DFT results

Formula  Space group  System  Theory  Remark  Result
Ag diffusion along the Σ9 (221)[1-10] STGB in fcc Cu  -  -  GGA-PBEsol  the same calculation in r2SCAN missed its lab check  migration energy of the Ag–vacancy pair on Cu sites along [11-4] 1.07 eV; Ag interstitial(cy) migration barrier along [1-10] 0.54 eV; Ag interstitial(cy) migration barrier along [11-4] 0.90 eV
WPt2  Immm  r2SCAN structure, axes a < b < c  HSE  -  areal ballistic conductance for transport normal to the (111) plane 0.983 ×10¹⁵ S/m²
the reaction 3 MoO2I2(g) + 4 CO(g) → Mo(s) + 2 MoOI3(g) + 4 CO2(g)  -  -  rev-vdW-DF2  this method missed its lab check, putting depositions too far uphill  ΔE_rxn (electronic) -2.83 eV; ΔG_rxn (200 °C, each gas at 1 bar) -1.63 eV; ΔG_rxn (300 °C, each gas at 1 bar) -1.44 eV; ΔG_rxn (400 °C, each gas at 1 bar) -1.26 eV
amorphous InGaZnO4  -  O atom (bonded to 2 In, 1 Ga and 1 Zn; 3.33 Å from the defect) at interstitial H (charge -1; as a hydroxyl; nearest metals Zn at 2.3 Å, Ga at 2.4 Å, Zn at 2.6 Å, Ga at 2.7 Å and Zn at 2.7 Å)  r²SCAN  not checked against measurements; a learned potential made the glass; the structure isn't a minimum in HSE06; it may ionize in a larger cell; metals trap two of the electrons, and in HSE06 such forms are almost never as stable as charge +1; includes a lasting rearrangement of the glass; without the cell's charged background, about 0.2 eV higher per unit of positive charge; with the core hole its sign may differ  initial-state chemical shift of the O 1s binding energy from its mean in the defect-free film 0.34 eV; initial-state ΔBE(O 1s) vs. the same atom without the defect 0.09 eV
isolated neutral K–Pb atom pair  -  most stable electronic state found, E = 0 for the dissociated atoms  scalar-relativistic r²SCAN  not checked against measurements  interaction energy at a separation of 0.3 Å 8956.5 eV; interaction energy at a separation of 0.35 Å 6040.8 eV; interaction energy at a separation of 0.4 Å 4184.6 eV; interaction energy at a separation of 0.45 Å 2973.8 eV; interaction energy at a separation of 0.5 Å 2174.8 eV; interaction energy at a separation of 0.6 Å 1243.6 eV
amorphous In-Ga-Zn-O (In:Ga:Zn = 1:3:2)  -  O atom (bonded to 3 In and 1 Ga at 1.92 to 2.47 Å), pristine, quenched model 1  r²SCAN  such values missed their lab check; a learned potential made the glass  ¹⁷O QCC (C_Q) 2.43 MHz; quadrupolar asymmetry parameter η_Q 0.85
gaseous SiH2Et2  -  name: diethylsilane  ωB97X-D3(BJ)  -  r(Si-H) (center to ligand) 1.493 Å; r(Si-C) (center to ligand) 1.876 Å; C–Si–C angle 111 °; θ(C–Si–H) 109 °; H–Si–H angle 108 °
the reaction Rh(CH2CHCH2)3(g) + 27/8 (CH3)3CNH2(g) → Rh(s) + 21/4 CH3CH2CH3(g) + 27/8 CH2CNH(g)  -  -  CCSD(T) with measured sublimation enthalpies  -  enthalpy of reaction at 298 K 2.54 eV
SnO2 (P42/mnm) with Ta on 4.17% of the Sn sites (1.1×10²¹ cm⁻³)  -  periodic array of neutral dopants, at the undoped r2SCAN lattice, no spin-orbit coupling  HSE06 on r²SCAN geometries  this method missed its lab check; the Fermi level is uncertain  Fermi level relative to the valence band maximum 4.143 eV; shift of the absorption edge to higher energy 1.508 eV
amorphous In-Ga-Zn-O (In:Ga:Zn = 1:1:4)  -  O atom (neighbours Zn at 1.94 Å (which has 5 O), Zn at 2.02 Å (4 O), In at 2.08 Å (5 O), Zn at 2.19 Å (4 O); 2.21 Å from the defect) at an O vacancy holding one H (charge -1; as H on metal; the missing O was bonded to 1 In and 3 Zn; nearest metals Ga at 1.5 Å, In at 1.8 Å, Zn at 2.5 Å, Zn at 2.6 Å and Zn at 3.3 Å)  LAK ΔSCF on r²SCAN geometries  not checked against measurements; a learned potential made the glass; metals trap two of the electrons, and in HSE06 such forms are almost never as stable as charge +1; without the cell's charged background, about 0.2 eV higher per unit of positive charge  O 1s core-level binding energy shift relative to the O average in the defect-free film -1.47 eV
β-Si3N4(0001) with 6.0 OH and 6.0 NH per nm²  -  reaction O-H* + HfCl4 → O-HfCl3* + HCl at a full inhibitor layer of bis(dimethylamino)dimethylsilane (bound by SiMe2(NMe2)2 + H* → SiC4H12N* + C2H7N; 2.0 per nm²), 1.50 nm² cell  optB88-vdW//r²SCAN+rVV10  not checked against measurements; the slab has a lower form  apparent barrier (transition state vs. separated reactants) 0.58 eV; activation barrier from the adsorbed state 1.45 eV; ΔE_TS, inhibited minus uninhibited surface, each at its best site 0.51 eV; reaction energy with the products still adsorbed, referenced to the separated reactants 0.50 eV; energy of the separated products relative to the separated reactants 0.59 eV
reaction of the silicon oxynitride model cluster Si(OSiH3)2(NH2)-OSiH3 with HF in water to break the Si–O bond  -  microsolvated by 3 extra waters, 1 mol/L etchant, associative route  ωB97M-V/C-PCM//B3LYP-D4  this method missed its lab check  Gibbs free energy change for forming the third intermediate (adduct) from the isolated reactants at 25 °C 5.6 kJ/mol; ΔG_IM4 relative to the sum of the isolated reactants (adduct, T = 25 °C) 6.2 kJ/mol; G_rel of the product complex (25 °C, reference: infinitely separated reactants) -23.6 kJ/mol
atomic H adsorbed on bare TiN(111), ending in Ti  -  coverage 1.08 per nm²  r²SCAN+rVV10  this method missed its lab check; the slab's magnetism is unchecked; the slab's magnetism is probably much exaggerated  adsorbate binding energy E_b (more negative = stronger binding) -3.70 eV; binding energy relative to ½ H2 (negative = more stable than ½ H2) -1.36 eV
electron-impact fragmentation of ReO2Cl3 gas into the cation ReOCl3⁺ and the atomic anion O⁻  -  -  PBE0-D3(BJ)//ωB97X-D3(BJ)  not checked against measurements  0 K thermochemical threshold energy 11.84 eV
gaseous AlOI  -  name: iodooxoaluminium  ωB97M-V without VV10//ωB97X-D3(BJ)  not checked against measurements  electronic contribution to the mean static polarizability 9.58 Å^3
[MoO2(H2O)4]²⁺(aq)  -  distorted octahedral structure, 2S + 1 = 1  B3LYP-D4/C-PCM with no outer waters  -  O-H bond distance (most positive H) 0.976 Å; zero-point energy 278.3 kJ/mol; CN_Mo 6
SnO2 (P42/mnm) with Nb on 6.25% of the Sn sites (1.7×10²¹ cm⁻³)  -  periodic array of neutral dopants, at the undoped r2SCAN lattice, no spin-orbit coupling  r²SCAN  not checked against measurements; dopant states pin the Fermi level, so the carrier count is an estimate  mean energy of the lowest majority-spin Nb d level in the conduction band (above the valence band edge) 2.60 eV; bottom of the lowest majority-spin Nb d level in the conduction band (above the valence band edge) 2.41 eV; top of the lowest majority-spin Nb d level in the conduction band (above the valence band edge) 2.66 eV; occupancy of the lowest majority-spin Nb d level in the conduction band 77 %; share on Nb of the lowest majority-spin Nb d level in the conduction band 74 %
(2×2)-O_hcp/Ru(0001) at θ_O = 0.25  -  C atom (in C7H9Ru; bonded to 3 H and C) of the adsorbed product of the step Ru(EtCp)2 → Ru(EtCp)* + EtCp*, surface coverage 0.99 nm⁻²  r²SCAN ΔSCF on r²SCAN+rVV10 geometries  its lab check passed, but had no case like this; the product may have lower forms  C 1s core-level binding energy (CLBE, Fermi-level reference, aligned to one measured peak) 284.95 eV
gallium(III) arsenide  F-43m, cubic  constant hydrostatic P = 4 GPa, tension ∥ [100], other σ_ij relaxed, σ and ε referenced to the state under P alone  r²SCAN  -  transverse strain along [010] at 30% tensile strain -6.6 %; transverse strain along [010] at 32.5% tensile strain -7.4 %
gaseous CHClBrI⁺  -  doublet, rearranged, cation of: bromochloroiodomethane  ωB97X-D3(BJ)  -  charge on the C atom from Hirshfeld population analysis (HPA) -0.01 e; charge on the H atom from Hirshfeld population analysis (HPA) 0.10 e; charge on the Cl atom from Hirshfeld population analysis (HPA) 0.11 e; charge on the Br atom from Hirshfeld population analysis (HPA) 0.28 e; charge on the I atom from Hirshfeld population analysis (HPA) 0.52 e; Hirshfeld atomic spin population of carbon 0.02
amorphous SiO2 with a surface OH density of 4.1 nm⁻²  -  etch step (*O)SiF3 + FNO(g) → *ONO + SiF4(g) (FNO breaking the last Si-O back bond; once the site has reacted with 2 HF), initial coordination shell of the reacting Si: 3 F at 1.56, 1.57 and 1.57 Å plus 1 O at 1.60 Å, scissile bond 1.60 Å, supercell area 1.45 nm²  HSE06-D3(BJ)//r²SCAN+rVV10  one patch of a glass that a learned potential made; one site of one small amorphous model; the surface is metastable, as it has a lower form  theoretical thin-slab bandgap (before the etch step, surface states included) 7.53 eV; slab HOMO energy vs. vacuum before the reaction step -9.13 eV; lowest unoccupied level of the slab relative to the vacuum level before reaction -1.60 eV; theoretical HOMO–LUMO gap of the thin slab after the step (including surface states, any gaseous product removed) 5.06 eV; highest occupied energy level of the slab relative to vacuum after the reaction step and removal of any gaseous product -8.59 eV; lowest unoccupied eigenvalue of the reacted slab, referenced to the vacuum level, with no gas-phase products present -3.53 eV
gas-phase bond fission of OsO2F2 yielding OsOF2 + O  -  -  B2GP-PLYP-D3(BJ)//ωB97X-D3(BJ)  not checked against measurements  bond dissociation energy at 0 K 4.89 eV
silicon dangling bond with two Si neighbors and one O neighbor, near the interface between Si(001) and SiO2  -  1.2 Å into the Si from interface 1, total charge +1, reaction: Si-H → H in one of that atom's back bonds  r²SCAN  one path at one site in one model; the same calculation in HSE06 missed its lab check  reverse activation energy 0.04 eV
electron-impact fragmentation of InH(OH) gas into the positive ion InH⁺ and the negative ion OH⁻  -  -  CCSD(T)//ωB97X-D3(BJ)  not checked against measurements  0 K thermochemical threshold energy 8.65 eV